DFT results

At the PET-OMAD-S+D3(BJ) (machine-learned potential) level, ZrSnPtS6 (P3m1) (sheared by +0.75% between the [1-100] and [0001] axes) (remark: doubtful: it relaxed to a cell whose proportions differ from the given one's by over 8%) shows a lowest zone-center optical phonon frequency (negative if imaginary) of 37.91 cm^-1.

According to HSE06, CaMgZnAl (F-43m) has a lowest zone-center optical phonon frequency (negative if imaginary) of 113.8 cm^-1.

At the HSE06 level, CaYB2O6 (R-3) (cell parameters taken from BaYB2O6) shows a lowest zone-center optical phonon frequency (negative if imaginary) of -79.71 cm^-1.

According to B3LYP+SOC, ZnAl2SiP4 (I-42m) has a lowest zone-center optical phonon frequency (negative if imaginary) of 130.4 cm^-1.

According to PBEsol, InGaAl2N4 (R3m) has a lowest zone-center optical phonon frequency (negative if imaginary) of 83.92 cm^-1, an isotropic average of the lattice thermal conductivity tensor at 300 K of 63.87 W m-1 K-1, a lattice contribution to the thermal conductivity normal to the c axis at 300 K of 82.69 W m-1 K-1 and a directionally averaged lattice thermal conductivity at 300 K without isotope scattering of 65.68 W m-1 K-1.

According to PET-MAD-S 1.6 (machine-learned potential), KTlH2I4 (I422) has a lowest zone-center optical phonon frequency (negative if imaginary) of 21.95 cm^-1.

According to r2SCAN, nickel disilicide (Pnnm) (cell parameters taken from PtSi2) has a lowest zone-center optical phonon frequency (negative if imaginary) of 89.87 cm^-1.

At the r2SCAN level, In2Ga2AlSb5 (Imm2) shows a lowest zone-center optical phonon frequency (negative if imaginary) of 41.05 cm^-1.

At the PBEsol level, FeCo2AlC (P4/mmm) ((100) plane strained biaxially by +2%, remaining dimensions unchanged) shows a lowest zone-center optical phonon frequency (negative if imaginary) of 164.8 cm^-1.

At the SevenNet-0 (machine-learned potential) level, ordered Hf0.5Ti0.5Mo (Fm-3m) shows a lowest zone-center optical phonon frequency (negative if imaginary) of -29.42 cm^-1.

At the PET-OMat-S (machine-learned potential) level, YGe2TaO8 (I-4m2) shows a lowest zone-center optical phonon frequency (negative if imaginary) of 99.08 cm^-1, an isotropic average of the lattice thermal conductivity tensor at 300 K of 8.274 W m-1 K-1, a lattice contribution to the thermal conductivity normal to the c axis at 300 K of 7.414 W m-1 K-1, a lattice thermal conductivity in the c direction at 300 K of 9.993 W m-1 K-1 and a directionally averaged lattice thermal conductivity at 300 K without isotope scattering of 8.312 W m-1 K-1.

At the PET-OMat-S+D3(BJ) (machine-learned potential) level, chalcostibite CuSbS2 (Pnma) (-0.8% biaxial strain in the (001) plane) shows a lowest zone-center optical phonon frequency (negative if imaginary) of 26.68 cm^-1.